We ran PET-OMAD-S (machine-learned potential) on Sc2C3N6 [C2/m] and found that its ΔH_f is -0.76 eV atom⁻¹. When YNiPtB2C [Cmmm] (periodic 2/2 multilayer) is calculated with DFT-r2SCAN, the ΔH_f is -0.65 eV atom⁻¹. We ran DFT-PBEsol on V2CSn MAX phase and found that its ΔH_f is -0.44 eV atom⁻¹. When Mo2RhCo [I4/mmm] is calculated with RPA@r²SCAN, the ΔH_f is -0.02 eV atom⁻¹. We ran DFT-PBEsol on YPtNiIn [P63mc] and found that its ΔH_f is -0.71 eV atom⁻¹. We ran DFT (LDA) on Pd2AgHg [P4/mmm] (remark: doubtful: it includes the strain energy of another functional's geometry) and found that its ΔH_f is -0.14 eV atom⁻¹. When Sn2ZnCdTe4 [P3m1] (1 + 1 superlattice) is calculated with r²SCAN+rVV10, the ΔH_f is -0.25 eV atom⁻¹. We ran vdW-DF-cx on BaSrMg4Cu2In2 [P4mm] (periodic 1/1 multilayer) (remark: doubtful: it includes the strain energy of another functional's geometry) and found that its ΔH_f is -0.18 eV atom⁻¹. We ran DFT (LDA) on Nb4Co6SiGe [P-3m1] (1 + 1 superlattice) (remark: doubtful: it includes the strain energy of another functional's geometry) and found that its ΔH_f is -0.49 eV atom⁻¹. We ran DFT-r2SCAN on MoPdCoNiGe2 [P4mm] (periodic 1/1 multilayer) and found that its ΔH_f is -0.15 eV atom⁻¹. We ran DFT-r2SCAN on Ba2SnPbO6 [P4/mmm] (2 + 2 superlattice) and found that its ΔH_f is -2.17 eV atom⁻¹. We ran DFT-r2SCAN on Y2InGaC2O2 [P3m1] (periodic 2/2 multilayer) and found that its ΔH_f is -1.46 eV atom⁻¹.